Task: estimate the r2SCAN+D3(BJ)-ATM result for a (100) slab of orthorhombic Ag$_5$Ca$_6$Ir (Cmmm, no. 65) (7.6 Å film).
Answer: WF 2.90 eV

Q: What does DFT-HSE06 give for a (001) slab of tetragonal BiZr$_8$ (I4/mmm, no. 139) (8.4 Å film) (remark: doubtful: it includes the strain energy of another functional's geometry)?
A: The surface energy γ is 1.50 J/m2.

Q: What does PBEsol+DMFT give for a 2D form of rhombohedral Se$_6$VZr$_2$ (R$\bar{3}$, no. 148) (1 layer)?
A: The computed band gap E$_g$ is 0.00 eV.

Q: What does DFT-PBEsol give for Mg substituting for In in LaNi2In (Pmma) (1 in 8)?
A: The density of states within about 0.4 eV of the Fermi energy is 0.671 states/eV per atom.